Simulation summary

m-hafnium oxide, Hf-site Cu, net spin 2 μB at charge -1 and 1 μB at charge -2, in a metastable form at charge -2 by r2SCAN (remark: the spin is unsure; such values missed their lab check) => 0 K emission peak width (FWHM) for capture of a CBM electron by the -1 charge state 0.50 eV
4H-silicon carbide, Si-site Ag, on the hexagonal site of Si, net spin 2 μB at charge +1 and 3 μB at charge 0 by r2SCAN (remark: such values missed their lab check) => 0 K emission peak width (FWHM) for capture of a CBM electron by the +1 charge state 0.30 eV
beta-silicon nitride, Fe interstitial defect, net spin 3 μB at charge -1 and 2 μB at charge -2, in a metastable form at charge -1 by r2SCAN (remark: a lower electronic state was found; such values missed their lab check) => PL FWHM (0 K, hole capture, initial charge -2) 0.59 eV
diamond cubic Si (Fd-3m), Pt on Si's site next to Zn on Si's site, net spin 0 μB at charge 0 and 1 μB at charge -1 by r2SCAN (remark: such values missed their lab check) => PL FWHM (0 K, hole capture, initial charge -1) 0.08 eV